Simulation summary

1. a bilayer of α-In2Se3-type In2Te3 (fourfold side down) on α-In2Se3-type In2Te3 (fourfold side up) in AcBbA BaAcB stacking, sites lettered from the bottom, anions in capitals: rev-vdW-DF2 (remark: not checked against measurements) rigid-layer breathing mode frequency 18.5 cm⁻¹